DFT results

Compound, Space group, System, Theory, Remark, Result
Hg3MgS4, Amm2, -, PET-OMAD-S (machine-learned potential), -, frequency of the lowest Γ-point optical mode (negative values denote imaginary frequencies) 16.89 cm-1
W2MoPt, R-3m, -, EAM (force field), -, elastic stiffness c44 22.19 GPa; Voigt-Reuss-Hill Poisson ratio ν_VRH 0.397; polycrystalline longitudinal sound velocity 3.429 km s⁻¹; v_t (polycrystal) 1.420 km s⁻¹; θ_D from the mean sound velocity 186.9 K
TiS2, R-3m, at 4 GPa, r²SCAN+D3(BJ), -, density of electronic states g(E) within roughly 0.2 eV on either side of the Fermi level 0.119 states/eV per atom
VZnGa, P63/mmc, -, OFR2, -, mean atomic volume 13.9 A^3/atom
La2TiZnSb2O2, P-4m2, -, r²SCAN, -, mean atomic volume 21.6 A^3/atom
VTi2Pt2S10, P-3m1, -, PBEsol+DMFT, -, maximum dynamically screened moment of a d shell in the paramagnetic state 0.920 μB; maximum equal-time d-shell moment 1.955 μB; quasiparticle mass enhancement 1.639
ZrFe2Ge, Fm-3m, -, r²SCAN, -, E_f -0.14 eV/atom
Sc3NiZn2, P-3m1, at 3 GPa, r²SCAN, -, (V − V_0)/V_0 -2.981 %
Fe2Cr3S8, R3m, -, GGA-PBEsol, doubtful, crystallographic density D_x 4.236 g cm⁻³; average nearest-neighbor distance 2.225 Å; a 6.714 Å; c 15.79 Å; average S-site bond length (first coordination sphere) 2.301 Å
Ba3Mn2FeO9, P3m1, "+1.5% biaxial strain in the (0001) plane, other dimensions held", MACE-MPA-0 (machine-learned potential), doubtful, energy relative to the unstrained structure 4.929 meV/atom; average of the two in-plane principal stresses (tension taken as positive) 3.875 GPa
Pb3SeTe2, Cmmm, at 6 GPa, HSE, -, calculated bandgap energy 0.00 eV
Pb2Mg2SSe3, P4mm, -, r²SCAN, -, reciprocal of the direction-averaged inverse hole effective mass 0.304 m₀
Mo3W3Si2, R32, -1% biaxial strain in the (0001) plane, SevenNet-l3i5 (machine-learned potential), -, energy relative to the unstrained structure 2.521 meV/atom; average of the two in-plane principal stresses (tension taken as positive) -2.628 GPa
Al6Te2Se3S, P3m1, -, rev-vdW-DF2, -, E_f -0.62 eV/atom
BeSe2, Pnnm, at 2 GPa, r²SCAN-L, -, mean atomic volume 17.4 A^3/atom
BaTi2ZrO6, P4/mmm, -, LAK, -, density of electronic states g(E) within roughly 0.2 eV on either side of the Fermi level 0.517 states/eV per atom